First-principles data

According to DFT (r2SCAN), O20 Sn7 Ti3 (space group Cmmm) has a modulus of rigidity of 104 GPa and an E of 268 GPa.
At the DFT (r2SCAN) level, As1 Se2 Si1 Zr2 (space group P$\bar{4}$m2) shows a modulus of rigidity of 35 GPa and an E of 84 GPa.
According to r2SCAN+rVV10, Ca1 Sn1 Sr1 (space group Pnma) has a modulus of rigidity of 22 GPa and an E of 54 GPa.
According to DFT (r2SCAN), Er2 O6 W1 (space group P2/c) has a modulus of rigidity of 86 GPa and an E of 222 GPa.